Relaxed structures from a DFT study of one Cs atom on free-standing monolayer 1H-MoSe2 with O in place of one Se of the upper face

They can include metastable forms and reference structures, such as a clean host or a free molecule. Learned potentials proposed many of the starting structures, and made any amorphous part.

A slab (CsMo27OSe53, net moment 1 μB), relaxed in r2SCAN+rVV10:
82
Lattice="14.8664 8.5831 0 -14.8664 8.5831 0 0 0 17" pbc="T T F"
Se -14.856 8.578 5.264
Se 1.673 2.849 5.482
Se -4.96 2.864 5.532
Se -1.652 2.851 5.496
Se -9.903 5.717 5.512
Se -6.605 5.727 5.538
Se -3.299 5.716 5.537
Se 0.009 5.727 5.519
Se 3.313 5.718 5.536
Se 6.615 5.72 5.543
Se -11.559 8.594 5.478
Se -8.258 8.585 5.531
Se -4.95 8.579 5.547
Se -1.648 8.578 5.541
Se 1.66 8.579 5.54
Se 4.961 8.58 5.547
Se 8.266 8.581 5.539
Se 11.573 8.589 5.498
Se -9.898 11.445 5.524
Se -6.6 11.439 5.54
Se -3.295 11.438 5.535
Se 0.006 11.431 5.522
Se 3.302 11.441 5.53
Se 6.602 11.437 5.536
Se -4.953 14.295 5.518
Se -1.633 14.293 5.484
Se 1.644 14.296 5.481
Mo -1.523 0.881 7.075
Mo 0.023 3.794 7.143
Mo -11.578 6.687 7.137
Mo -13.306 9.473 7.068
Mo -3.274 15.251 7.143
Mo 0.007 15.372 7.07
Mo -3.294 3.8 7.177
Mo 3.303 3.79 7.174
Mo -8.27 6.679 7.184
Mo -4.947 6.668 7.2
Mo -1.643 6.663 7.191
Mo 1.658 6.665 7.189
Mo 4.96 6.669 7.199
Mo 8.278 6.671 7.192
Mo -9.931 9.535 7.17
Mo -6.61 9.533 7.197
Mo -3.295 9.537 7.198
Mo 0.006 9.535 7.192
Mo 3.306 9.541 7.197
Mo 6.616 9.534 7.2
Mo 9.929 9.537 7.179
Mo -8.255 12.392 7.193
Mo -4.943 12.398 7.189
Mo -1.629 12.408 7.173
Mo 1.642 12.411 7.169
Mo 4.947 12.403 7.184
Mo 8.247 12.401 7.188
O -14.848 8.575 8.091
Se -1.589 2.774 8.774
Se 1.627 2.764 8.786
Se -4.958 2.865 8.822
Se -9.945 5.742 8.822
Se -6.621 5.728 8.844
Se -3.287 5.699 8.847
Se 0.013 5.684 8.828
Se 3.301 5.693 8.842
Se 6.62 5.716 8.848
Se -11.657 8.587 8.784
Se -8.287 8.584 8.839
Se -1.642 8.575 8.848
Se 1.656 8.575 8.848
Se 8.286 8.58 8.847
Se 11.672 8.572 8.774
Se -9.92 11.429 8.836
Se -6.599 11.444 8.848
Se 6.594 11.45 8.845
Se -3.279 11.459 8.842
Se 0.009 11.458 8.837
Se 3.287 11.467 8.839
Se -4.913 14.313 8.83
Se -1.581 14.374 8.786
Se 1.601 14.382 8.781
Se -4.952 8.581 8.852
Se 4.958 8.581 8.853
Cs 11.555 10.491 11.736

A slab (CsMo27OSe53, net moment 1 μB), relaxed in r2SCAN+rVV10:
82
Lattice="14.8664 8.5831 0 -14.8664 8.5831 0 0 0 17" pbc="T T F"
Se -0.003 0.024 5.702
Se -1.666 2.88 5.917
Se 1.664 2.882 5.922
Se -11.562 8.619 5.922
Se 11.558 8.62 5.917
Se -1.645 14.318 5.921
Se 1.641 14.32 5.921
Se -4.965 2.889 5.962
Se 4.964 2.891 5.959
Se -9.908 5.743 5.951
Se -6.609 5.747 5.975
Se -3.308 5.742 5.97
Se 3.308 5.742 5.968
Se 6.607 5.749 5.974
Se 9.903 5.74 5.95
Se 0 5.753 5.951
Se -8.262 8.612 5.97
Se -4.957 8.605 5.98
Se -1.655 8.603 5.974
Se 1.655 8.605 5.974
Se 4.954 8.607 5.98
Se 8.259 8.611 5.969
Se -6.605 11.464 5.974
Se -3.3 11.464 5.967
Se -0.002 11.456 5.959
Se 3.297 11.466 5.97
Se 6.604 11.467 5.975
Mo -1.561 0.923 7.498
Mo 1.552 0.921 7.501
Mo -0.002 15.395 7.501
Mo -6.609 3.838 7.628
Mo -3.297 3.818 7.61
Mo -0.005 3.818 7.575
Mo 3.303 3.822 7.61
Mo 6.608 3.838 7.627
Mo -11.583 6.709 7.576
Mo -8.272 6.701 7.622
Mo -4.956 6.694 7.633
Mo -1.65 6.688 7.622
Mo 1.652 6.689 7.621
Mo 4.953 6.695 7.632
Mo 8.269 6.703 7.621
Mo 11.576 6.712 7.574
Mo -9.93 9.571 7.611
Mo -6.613 9.56 7.632
Mo -3.302 9.563 7.632
Mo 0 9.558 7.627
Mo 3.3 9.563 7.632
Mo 6.611 9.561 7.632
Mo 9.93 9.563 7.609
Mo -4.947 12.424 7.621
Mo -1.64 12.429 7.609
Mo 1.633 12.432 7.611
Mo 4.947 12.43 7.622
O -0.005 0.025 8.52
Se -1.612 2.799 9.221
Se 1.613 2.803 9.217
Se -11.655 8.615 9.22
Se 11.654 8.613 9.22
Se -1.602 14.401 9.216
Se 1.597 14.404 9.22
Se -4.946 2.878 9.272
Se 4.945 2.881 9.275
Se -6.618 5.747 9.282
Se -3.295 5.722 9.276
Se 0 5.709 9.26
Se 3.296 5.722 9.277
Se 6.617 5.748 9.282
Se -9.946 5.765 9.261
Se 9.941 5.762 9.259
Se -8.284 8.611 9.276
Se -4.957 8.606 9.287
Se -1.65 8.596 9.282
Se 1.65 8.597 9.282
Se 4.954 8.607 9.287
Se 8.283 8.61 9.276
Se -6.601 11.472 9.282
Se -3.288 11.485 9.277
Se -0.004 11.477 9.274
Se 3.286 11.486 9.276
Se 6.6 11.474 9.282
Cs 0.005 0.01 11.298

A slab (CsMo27OSe53, net moment 1 μB), relaxed in r2SCAN+rVV10:
82
Lattice="14.8664 8.5831 0 -14.8664 8.5831 0 0 0 17" pbc="T T F"
Cs 0.002 3.822 5.365
Se -0.004 17.149 8.034
Se -1.685 2.832 8.278
Se 1.683 2.834 8.281
Se -6.615 5.718 8.324
Se -3.314 5.717 8.314
Se 0 5.744 8.311
Se 3.313 5.718 8.313
Se 6.613 5.72 8.324
Se -11.565 8.583 8.269
Se -8.264 8.58 8.319
Se -4.962 8.581 8.33
Se -1.66 8.582 8.323
Se 1.659 8.585 8.324
Se 4.959 8.583 8.33
Se 8.262 8.58 8.319
Se 11.56 8.581 8.263
Se -9.897 11.443 8.307
Se -6.605 11.435 8.323
Se -3.304 11.438 8.316
Se -0.002 11.428 8.306
Se 3.301 11.44 8.317
Se 6.604 11.438 8.324
Se 9.896 11.441 8.31
Se -4.962 14.293 8.299
Se -1.645 14.285 8.263
Se 1.641 14.287 8.264
Se 4.957 14.295 8.3
Mo -13.327 9.453 9.85
Mo 13.314 9.453 9.847
Mo -0.002 15.363 9.845
Mo -0.004 3.784 9.913
Mo -3.285 15.262 9.921
Mo 3.279 15.261 9.923
Mo -3.305 3.795 9.956
Mo 3.309 3.797 9.954
Mo -8.276 6.673 9.971
Mo -4.959 6.667 9.978
Mo -1.662 6.665 9.969
Mo 1.663 6.667 9.969
Mo 4.955 6.668 9.978
Mo 8.273 6.673 9.97
Mo -9.935 9.538 9.956
Mo -6.617 9.532 9.981
Mo -3.305 9.538 9.981
Mo -0.002 9.532 9.974
Mo 3.303 9.539 9.98
Mo 6.615 9.533 9.981
Mo 9.938 9.53 9.955
Mo -8.257 12.39 9.975
Mo -4.949 12.397 9.97
Mo -1.64 12.404 9.953
Mo 1.635 12.406 9.955
Mo 4.947 12.401 9.972
Mo 8.256 12.391 9.976
O -0.006 17.148 10.86
Se -1.611 2.757 11.556
Se 1.612 2.761 11.554
Se -6.62 5.718 11.631
Se -3.298 5.693 11.625
Se -0.001 5.675 11.597
Se 3.298 5.693 11.625
Se 6.618 5.719 11.629
Se -11.669 8.584 11.567
Se -8.292 8.582 11.625
Se -4.96 8.578 11.635
Se -1.653 8.57 11.631
Se 1.652 8.573 11.63
Se 4.958 8.579 11.635
Se 8.291 8.58 11.624
Se 11.666 8.581 11.569
Se -9.926 11.432 11.622
Se -6.602 11.444 11.632
Se 6.601 11.446 11.633
Se 9.925 11.429 11.62
Se -3.287 11.461 11.626
Se -0.003 11.455 11.62
Se 3.284 11.462 11.626
Se -4.919 14.318 11.61
Se 4.914 14.321 11.612
Se -1.593 14.375 11.563
Se 1.588 14.378 11.565

A slab (CsMo27OSe53, net moment 1 μB), relaxed in r2SCAN+rVV10:
82
Lattice="14.8664 8.5831 0 -14.8664 8.5831 0 0 0 17" pbc="T T F"
Cs -1.913 1.121 5.325
Se -14.831 8.577 8.072
Se -4.961 2.878 8.34
Se -1.652 2.884 8.326
Se 1.682 2.865 8.299
Se 4.979 2.874 8.344
Se -9.894 5.727 8.333
Se 0.015 5.74 8.339
Se -11.542 8.606 8.297
Se 11.556 8.593 8.327
Se 0.013 11.439 8.343
Se -4.952 14.305 8.341
Se -1.628 14.299 8.299
Se 1.656 14.298 8.297
Se -6.599 5.739 8.36
Se -3.299 5.736 8.354
Se 3.318 5.731 8.356
Se 6.617 5.733 8.364
Se -8.246 8.595 8.351
Se -4.945 8.594 8.367
Se -1.644 8.591 8.363
Se 1.665 8.59 8.361
Se 4.963 8.59 8.367
Se 8.262 8.593 8.356
Se -3.292 11.449 8.356
Se 3.312 11.449 8.351
Se 6.609 11.449 8.36
Se -6.595 11.452 8.363
Mo -1.522 0.894 9.882
Mo -13.292 9.489 9.88
Mo 0.015 15.37 9.881
Mo -6.601 3.825 10.008
Mo -3.308 3.816 9.994
Mo 0.029 3.803 9.962
Mo 3.31 3.802 9.99
Mo 6.618 3.823 10.014
Mo -11.573 6.696 9.954
Mo -8.26 6.69 10.004
Mo -4.943 6.684 10.018
Mo -1.64 6.673 10.009
Mo 1.66 6.675 10.008
Mo 4.964 6.68 10.019
Mo 8.28 6.688 10.01
Mo -9.918 9.547 9.989
Mo -6.603 9.545 10.019
Mo -3.291 9.549 10.019
Mo 0.011 9.545 10.013
Mo 6.618 9.544 10.019
Mo 3.311 9.55 10.019
Mo 9.922 9.562 9.995
Mo -4.938 12.413 10.01
Mo -1.625 12.42 9.991
Mo 1.652 12.42 9.989
Mo 4.955 12.413 10.004
Mo -3.267 15.262 9.963
O -14.842 8.583 10.881
Se -1.603 2.777 11.59
Se 1.628 2.772 11.604
Se 0.013 5.688 11.649
Se -9.938 5.752 11.642
Se -11.65 8.602 11.599
Se 11.675 8.606 11.591
Se -1.574 14.392 11.604
Se 1.605 14.393 11.598
Se -4.938 2.866 11.661
Se 4.952 2.857 11.656
Se -6.609 5.735 11.665
Se -3.286 5.708 11.665
Se 3.304 5.703 11.662
Se 6.625 5.731 11.67
Se 9.96 5.749 11.65
Se -8.279 8.595 11.662
Se -4.946 8.593 11.675
Se -1.638 8.584 11.669
Se 1.659 8.584 11.67
Se 4.964 8.591 11.675
Se 8.292 8.597 11.666
Se -6.592 11.459 11.671
Se -3.274 11.475 11.663
Se 0.014 11.47 11.656
Se 3.296 11.477 11.662
Se 6.608 11.461 11.666

A slab (CsMo27OSe53, net moment 1 μB), relaxed in r2SCAN+rVV10:
82
Lattice="14.8664 8.5831 0 -14.8664 8.5831 0 0 0 17" pbc="T T F"
Cs 0.015 2.429 5.328
Se -0.005 17.148 8.07
Se -1.689 2.848 8.324
Se 1.688 2.852 8.331
Se 0 5.723 8.33
Se -11.562 8.588 8.306
Se 11.556 8.586 8.298
Se -9.893 11.446 8.345
Se -3.304 11.434 8.349
Se -0.002 11.425 8.337
Se 9.893 11.444 8.349
Se -4.963 14.293 8.334
Se -1.646 14.282 8.297
Se 1.641 14.286 8.297
Se 4.957 14.296 8.336
Se -6.614 5.719 8.363
Se -3.316 5.717 8.354
Se 3.316 5.719 8.351
Se 6.612 5.721 8.362
Se -8.262 8.581 8.356
Se -4.961 8.578 8.365
Se -1.658 8.575 8.355
Se 1.657 8.578 8.356
Se 4.959 8.581 8.365
Se 8.26 8.58 8.355
Se -6.604 11.435 8.36
Se 3.301 11.437 8.351
Se 6.603 11.439 8.361
Mo -13.324 9.458 9.889
Mo 13.308 9.46 9.883
Mo -0.003 15.358 9.879
Mo -3.31 3.796 9.998
Mo -0.006 3.788 9.958
Mo 3.319 3.802 9.997
Mo -8.275 6.673 10.008
Mo -4.959 6.667 10.017
Mo -1.653 6.657 10.001
Mo 1.656 6.659 10
Mo 4.955 6.669 10.017
Mo 8.272 6.674 10.007
Mo -9.93 9.542 9.994
Mo -6.614 9.531 10.018
Mo -3.303 9.535 10.014
Mo -0.001 9.529 10.005
Mo 3.301 9.536 10.014
Mo 6.614 9.533 10.018
Mo 9.934 9.531 9.992
Mo -8.255 12.392 10.013
Mo -4.946 12.396 10.005
Mo -1.641 12.401 9.985
Mo 1.634 12.404 9.986
Mo 4.945 12.401 10.006
Mo 8.254 12.392 10.015
Mo -3.285 15.263 9.954
Mo 3.277 15.262 9.957
O -0.008 17.148 10.887
Se -1.614 2.757 11.599
Se 1.616 2.763 11.595
Se 0 5.676 11.639
Se -11.667 8.586 11.601
Se 11.665 8.582 11.603
Se -4.917 14.318 11.644
Se 4.911 14.321 11.646
Se -1.592 14.373 11.595
Se 1.586 14.377 11.598
Se -6.621 5.719 11.669
Se -3.296 5.696 11.663
Se 3.296 5.697 11.664
Se 6.62 5.721 11.668
Se -8.29 8.582 11.663
Se -4.957 8.579 11.672
Se -1.649 8.566 11.662
Se 1.649 8.569 11.661
Se 4.955 8.581 11.672
Se 8.289 8.58 11.662
Se -9.92 11.432 11.664
Se -6.598 11.444 11.669
Se 6.598 11.446 11.67
Se 9.92 11.428 11.66
Se -3.285 11.459 11.659
Se -0.004 11.452 11.652
Se 3.282 11.46 11.659
